DFT results

* Fr3Ge2Cl7 in I4/mmm: r2SCAN+rVV10 formation energy -1.67 eV per atom